Computed values

When tetragonal Ru2 Si2 Yb1 (space group I4/mmm) is calculated with r2SCAN, the E_form is -0.86 eV/atom.
When monoclinic Cr2 S2 Se1 (space group C2/m) is calculated with r2SCAN+rVV10, the E_form is -0.94 eV/atom.
We ran r2SCAN on hexagonal Er1 Ga2 (space group P6/mmm) and found that its E_form is -0.73 eV/atom.
When hexagonal N1 Pb3 Zr5 (space group P6_3/mcm) is calculated with r2SCAN, the E_form is -0.73 eV/atom.